{"compound": "tetragonal PdCo₂Sc₃ (1 1 0) surface", "space_group": "P4/mmm, No. 123", "system": "d_slab = 6.7 Å", "method": "PBEsol", "magnetization M [μB/atom]": 0.01}
{"compound": "tetragonal Ti₂TaO₆ (0 0 1) surface", "space_group": "P4₂/mnm, No. 136", "system": "d_slab = 13.4 Å", "method": "r²SCAN", "magnetization M [μB/atom]": 0.11}
{"compound": "monoclinic Ni₃Pt₂Fe₂", "space_group": "C2/m, No. 12", "method": "r²SCAN", "magnetization M [μB/atom]": 1.24}
{"compound": "tetragonal MoK₂RbSe₄", "space_group": "I4̄2m, No. 121", "method": "r²SCAN", "magnetization M [μB/atom]": 0.12}
{"compound": "KGdS2", "space_group": "R-3m", "system": "(11-20) surface, 4.0 Å film", "method": "r²SCAN", "magnetization M [μB/atom]": 1.75}
{"compound": "orthorhombic Zn₆NbTi₅ (0 0 1) surface", "space_group": "Immm, No. 71", "system": "d_slab = 17.8 Å", "method": "r²SCAN", "magnetization M [μB/atom]": 0.33}
{"compound": "CsMoO3", "space_group": "P21/m", "system": "(110) surface, 8.0 Å film", "method": "PBEsol+SOC", "magnetization M [μB/atom]": 0.20}
{"compound": "CoTeO3", "space_group": "Pnma", "system": "(001) surface, 5.3 Å film", "method": "PBEsol", "remark": "not the ground state", "magnetization M [μB/atom]": 0.26}
{"compound": "tetragonal VCa₆S₇O", "space_group": "I4mm, No. 107", "method": "r²SCAN", "magnetization M [μB/atom]": 0.07}
{"compound": "beta-BiFeO3", "space_group": "Pnma", "system": "(100) surface, 5.5 Å film", "method": "r²SCAN", "remark": "not the ground state", "magnetization M [μB/atom]": 1.00}
{"compound": "ZrCoC", "space_group": "P-62m", "method": "PBEsol", "magnetization M [μB/atom]": 0.21}
{"compound": "tetragonal Al₄CuCoRu₂ (1 1 0) surface", "space_group": "P4mm, No. 99", "system": "d_slab = 8.4 Å", "method": "r²SCAN", "magnetization M [μB/atom]": 0.08}
{"compound": "tetragonal Au₃Mn (1 0 0) surface", "space_group": "I4/mmm, No. 139", "system": "d_slab = 8.0 Å", "method": "HSE06", "magnetization M [μB/atom]": 1.18}
{"compound": "trigonal PdCo (101̄0) surface", "space_group": "P3̄m1, No. 164", "system": "d_slab = 6.8 Å", "method": "HSE06", "magnetization M [μB/atom]": 1.16}
{"compound": "cubic Co₃Cr", "space_group": "Pm3̄m, No. 221", "method": "PBEsol", "magnetization M [μB/atom]": 0.05}
{"compound": "MnCo5Ga6", "space_group": "Immm", "system": "(001) surface, 6.0 Å film", "method": "r²SCAN", "remark": "doubtful", "magnetization M [μB/atom]": 0.69}
{"compound": "hexagonal plutonium trichloride (PuCl₃)", "space_group": "P6₃/m, No. 176", "system": "(0001) surface plane, d_slab = 8.3 Å", "method": "LDA+U+SOC", "magnetization M [μB/atom]": 1.14}
{"compound": "monoclinic PrLiO₂ (0 1 0) surface", "space_group": "P2₁/c, No. 14", "system": "d_slab = 6.0 Å", "method": "PBEsol+SOC", "magnetization M [μB/atom]": 0.49}
{"compound": "orthorhombic CuCo₇ (1 0 0) surface", "space_group": "Imm2, No. 44", "system": "d_slab = 4.9 Å", "method": "LDA", "magnetization M [μB/atom]": 1.51}
{"compound": "tetragonal GaCo₄Sc₅ (1 1 0) surface", "space_group": "P4/mmm, No. 123", "system": "d_slab = 8.8 Å", "method": "r²SCAN", "magnetization M [μB/atom]": 0.20}
{"compound": "trigonal Ni₂PdCo₃ (112̄0) surface", "space_group": "P3m1, No. 156", "system": "d_slab = 5.1 Å", "method": "SOGGA", "magnetization M [μB/atom]": 1.19}
{"compound": "cubic CrCs₂F₆ (1 1 0) surface", "space_group": "Fm3̄m, No. 225", "system": "d_slab = 9.4 Å", "method": "r²SCAN", "magnetization M [μB/atom]": 0.22}
{"compound": "CoPt3", "space_group": "Pmmm", "system": "(110) surface, 4.4 Å film", "method": "LDA", "magnetization M [μB/atom]": 0.73}
{"compound": "UIrSi3", "space_group": "I4mm", "system": "(100) surface, 8.2 Å film", "method": "PBEsol+D3(BJ)", "magnetization M [μB/atom]": 0.44}
{"compound": "monoclinic AlAg₂Mn₂S₆ (0 1 0) surface", "space_group": "C2/m, No. 12", "system": "d_slab = 5.1 Å", "method": "LDA", "magnetization M [μB/atom]": 0.62}
{"compound": "tetragonal PtCo (1 0 1) surface", "space_group": "P4/nmm, No. 129", "system": "d_slab = 10.0 Å", "method": "HSE12s", "remark": "doubtful: the cells may be in different spin or electronic states, so their differences needn't come from the stated change", "magnetization M [μB/atom]": 1.26}
{"compound": "tetragonal FePdOTe", "space_group": "P4/nmm, No. 129", "method": "HSE06", "magnetization M [μB/atom]": 1.06}
{"compound": "Fe2CoPd3", "space_group": "P4/mmm", "system": "(110) surface, 5.6 Å film", "method": "HSE12s", "remark": "doubtful: the cells may be in different spin or electronic states, so their differences needn't come from the stated change", "magnetization M [μB/atom]": 1.70}
{"compound": "Co3PdNi", "space_group": "R3m", "system": "(11-20) surface, 7.6 Å film", "method": "PBEsol", "magnetization M [μB/atom]": 1.25}
{"compound": "CuCrS2", "space_group": "R3m", "system": "(11-20) surface, 5.2 Å film", "method": "PBEsol", "magnetization M [μB/atom]": 0.75}
{"compound": "monoclinic TmNaS₂O₈ (0 1 0) surface", "space_group": "P2₁/m, No. 11", "system": "d_slab = 6.9 Å", "method": "r²SCAN", "magnetization M [μB/atom]": 0.17}
{"compound": "CeTeCl", "system": "(001) film, about 8 Å thick", "method": "r²SCAN", "magnetization M [μB/atom]": 0.33}